Relaxed structures from a DFT study of vanadium (V, which isn't a vacancy) on Si's site next to interstitial F in SiC (P63mc); 4H polytype, on the Si site with 4 C at 1.88 to 1.89 Å

They can include metastable forms, forms that only their symmetry keeps from distorting, and reference structures, such as a clean host or a free molecule. Many lattices were held, and may come from another functional. Learned potentials proposed many of the starting structures, and made any amorphous part.

A supercell with the defect (80 C, 1 F, 79 Si and 1 V atoms, charge +2), relaxed in r2SCAN:
161
Lattice="-6.1558 10.6622 0 7.6948 -2.6655 -10.0772 -12.3116 -5.3311 0" pbc="T T T"
Si -0.002 -5.334 -10.072
Si -7.689 -2.663 -10.075
Si -1.538 -2.66 -10.071
Si 1.532 -2.67 -10.076
Si -6.15 -0.002 -10.074
Si -3.076 0 -10.069
Si 0.003 0 -10.073
Si 3.079 -0.002 -10.074
Si -7.679 2.649 -10.073
Si -4.613 2.663 -10.071
Si -1.542 2.66 -10.072
Si 1.54 2.666 -10.072
F -10.774 2.532 -9.223
C -6.148 -5.343 -8.193
C -3.084 -5.346 -8.192
C -7.697 -2.664 -8.192
C -4.621 -2.669 -8.193
C -1.539 -2.666 -8.184
C 1.541 -2.665 -8.187
C 4.638 -2.666 -8.195
C -9.246 0.022 -8.19
C -6.162 0.003 -8.189
C -3.079 0 -8.182
C 0.002 0.001 -8.184
C 3.082 -0.003 -8.185
C -7.714 2.667 -8.184
C -4.62 2.668 -8.188
C -1.537 2.668 -8.184
C 1.538 2.673 -8.183
C -6.159 5.328 -8.187
C -3.077 5.333 -8.196
C 0.012 5.355 -8.195
C -10.772 2.668 -7.767
Si -6.161 -3.55 -7.56
Si -3.082 -3.553 -7.567
Si 0 -3.558 -7.563
Si -7.697 -0.889 -7.558
Si -4.623 -0.891 -7.564
Si -1.538 -0.886 -7.561
Si 1.537 -0.887 -7.563
Si 4.621 -0.891 -7.558
Si -6.153 1.778 -7.555
Si -3.082 1.779 -7.562
Si 0 1.776 -7.561
Si 3.079 1.779 -7.563
Si -4.618 4.444 -7.558
Si -1.54 4.446 -7.569
Si 1.538 4.451 -7.556
Si -3.077 7.107 -7.57
Si -4.616 -6.152 -7.461
Si -7.694 4.443 -7.547
Si -9.175 1.747 -7.434
Si -0.059 7.078 -7.439
C -7.684 -6.228 -5.666
C -9.234 -3.553 -5.671
C -6.163 -3.56 -5.665
C -3.09 -3.563 -5.677
C -10.774 -0.873 -5.664
C -7.702 -0.89 -5.663
C -4.631 -0.896 -5.675
C -1.54 -0.889 -5.652
C 1.538 -0.888 -5.654
C -6.157 1.779 -5.66
C -3.082 1.778 -5.67
C 0 1.776 -5.652
C -7.698 4.44 -5.652
C -4.616 4.444 -5.664
C -1.535 4.451 -5.677
C -6.157 7.104 -5.672
C -3.068 7.107 -5.679
C -12.331 1.766 -5.583
C -9.212 1.767 -5.579
C -10.772 4.457 -5.597
Si -1.553 -2.683 -5.077
Si -3.1 -0.004 -5.074
Si -0.001 -0.001 -5.063
Si 3.096 -0.002 -5.071
Si -1.547 2.681 -5.074
Si 1.546 2.683 -5.07
Si -4.606 7.982 -5.077
Si -6.162 -5.325 -5.014
Si -7.695 -2.666 -5.041
Si -4.625 -2.67 -5.046
Si -12.316 -0.01 -5.013
Si -9.228 -0.01 -5.007
Si -6.162 0 -5.041
Si -13.861 2.667 -5.013
Si -10.77 2.664 -4.987
Si -7.678 2.67 -5.003
Si -4.618 2.668 -5.041
Si -9.226 5.335 -5.014
Si -6.154 5.328 -5.039
Si -3.077 5.332 -5.049
C -9.197 -5.344 -3.187
C -4.624 -2.672 -3.156
C -10.765 -2.626 -3.187
C -6.167 -0.003 -3.152
C -3.119 -0.016 -3.192
C -1.544 2.703 -3.192
C -3.072 5.333 -3.157
C -7.731 7.965 -3.198
C -4.583 7.97 -3.198
C -7.697 -2.668 -3.149
C -12.311 -0.004 -3.134
C -9.233 0 -3.13
C -0.002 -0.003 -3.064
C -13.853 2.668 -3.134
C -10.773 2.664 -3.118
C -7.687 2.67 -3.125
C -4.617 2.666 -3.149
C -12.31 5.33 -3.134
C -9.234 5.325 -3.134
C -6.153 5.33 -3.147
Si -10.638 -4.364 -2.618
Si -1.676 0.964 -2.622
Si -6.158 8.72 -2.633
Si -7.674 -4.439 -2.512
Si -12.311 -1.768 -2.524
Si -9.218 -1.762 -2.51
Si -6.159 -1.778 -2.519
Si -3.093 -1.788 -2.537
Si -13.85 0.888 -2.512
Si -10.771 0.887 -2.501
Si -7.695 0.891 -2.508
Si -4.643 0.89 -2.522
Si -15.382 3.549 -2.525
Si -12.31 3.554 -2.501
Si -9.23 3.551 -2.499
Si -6.152 3.555 -2.506
Si -3.089 3.568 -2.523
Si -10.771 6.216 -2.512
Si -7.701 6.196 -2.514
Si -4.607 6.201 -2.523
V -0.001 -0.008 -1.017
C -6.157 8.74 -0.773
C -10.672 -4.382 -0.74
C -1.64 0.95 -0.744
C -12.31 -1.776 -0.633
C -9.234 -1.773 -0.618
C -6.16 -1.78 -0.625
C -13.85 0.889 -0.622
C -10.771 0.888 -0.613
C -7.694 0.889 -0.617
C -4.622 0.883 -0.625
C -15.391 3.555 -0.632
C -12.311 3.554 -0.613
C -9.231 3.552 -0.611
C -6.15 3.556 -0.614
C -3.076 3.558 -0.626
C -13.848 6.215 -0.619
C -10.772 6.217 -0.62
C -7.699 6.214 -0.62
C -4.61 6.215 -0.626
C -9.237 8.882 -0.642
Si -13.842 -2.64 -0.003
Si -10.778 -2.642 -0.001
Si -12.311 0.009 0
Si -3.096 -0.019 -0.007
Si -16.908 2.658 -0.005
Si -10.783 7.99 -0.004
Si -7.718 7.988 -0.009
